Simulation summary

DFT (r2SCAN) gives a Ga atom (bonded to 4 O; 3.37 Å from the defect) at an O vacancy (charge +2; the missing O was bonded to 1 In and 3 Zn; nearest metals Zn at 2.2 Å, In at 2.2 Å, Zn at 2.4 Å, Zn at 2.5 Å and Zn at 3.3 Å) in a-InGaZnO₄ (remark: not checked against measurements; a learned potential made the glass; without the cell's charged background, about 0.2 eV higher per unit of positive charge; with the core hole its sign may differ) an initial-state Ga 1s binding-energy shift (relative to its element's mean in the defect-free film) of 0.08 eV and an initial-state Ga 1s binding-energy shift (relative to the same atom without the defect) of 0.13 eV. RPA+rSE@PBEsol//r2SCAN+rVV10 gives SiCl₄ adsorbed at the hydroxylated (111) facet of bixbyite-structured In₂O₃ bearing 3.4 bridging OH groups per nm² (coverage 0.56 × 10¹⁴ cm⁻², molecular state) (remark: not checked against measurements; partly dissociated, with a bond stretched by over 18%; at best metastable, as a reacted form is lower in r2SCAN+rVV10; a bond of the surface opens) an adsorption energy (negative if bound) of -1.31 eV. transition-state theory on r2SCAN+rVV10 gives the reaction C2H5O* + H2O → EtOH + OH* at a full inhibitor layer of ethanol (bound by EtOH → C2H5O* + ½ H2; 5.9 per nm²) on Mo(110) (clean surface) (1.54 nm² supercell, gas pressure 10 Pa) (remark: this method missed its lab check on layers' densities and losses; the reference surface relaxed to a lower form) a Arrhenius activation energy of desorption of the gaseous product (250 °C) of 0.86 eV, a log10 of the prefactor of desorption of the gaseous product in s⁻¹ (250 °C) of 17.8 and a log10 of the rate constant of desorption of the gaseous product in s⁻¹ (250 °C) of 9.5. DD-PBE0 on HSE06 geometries predicts that N on the Si site in β-Si₃N₄ (P6₃/m, #176) (charge -2, spin 1/2, about C1 symmetry, nucleus: Si with 4 N at 1.72 to 1.77 Å, 2.8 Å from the atom with the most spin) (remark: the isotropic part lacks core polarization) has an isotropic ²⁹Si hyperfine coupling a of -8.21 MHz and an axial ²⁹Si hyperfine coupling b (A∥ = a + 2b) of -2.48 MHz. HSE06-D3(BJ)//r2SCAN+rVV10 predicts that the reaction InMe3 → InC2H6* + CH3* (InMe3 = trimethylindium) on amorphous Al₂O₃ with 7.2 OH per 100 Å² of surface (1.11 nm² supercell) (remark: r2SCAN+rVV10 missed its lab check on barriers; one patch of a glass that a learned potential made; the slab has a lower form) has a transition-state energy (relative to the separated reactants) of -0.93 eV. ωB97X-D3(BJ) gives gaseous Ta(NtBu)(OH)2⁻ (singlet, anion of: (tert-butylimido)dihydroxotantalum) a zero-point energy of 4.092 eV. rev-vdW-DF2 on r2SCAN+rVV10 geometries predicts that one CO molecule in amorphous SiOCN with 11 at.% H (Si₄₀O₄₀N₁₈C₁₀H₁₄ model) (at one cell's bottleneck, in a ring of 11 Si, 1 C, 3 N and 7 O atoms, centred 2.24 Å from the nearest atom of the undisturbed glass, closest contact C to H 2.34 Å) (remark: not checked against measurements; the glass is a bond-switching model; for the intact gas, which may also react with the glass) has a barrier to permeation (highest point of the easiest path through the glass, relative to the free gas) of 0.24 eV and a barrier to diffusion (highest point of the easiest path through the glass, relative to the lowest site) of 0.58 eV. r2SCAN+rVV10 gives a surface Ir atom (bonded to 9 Ir, and to I of the adsorbate; 1.2 Å below the adsorbate-free surface's top heavy atom; one of 4 alike) beside reacted HfI4 (split into HfI3 (on Ir and O) and I (on Ir)) on Ir(111), with a quarter layer of O in fcc hollows (2×2) (coverage 0.98 per nm²) (remark: other products may be lower) a shortest bond length Ir-Ir of 2.68 Å, a longest bond length Ir-Ir of 2.75 Å and a bond length Ir-I (to the adsorbate) of 2.67 Å.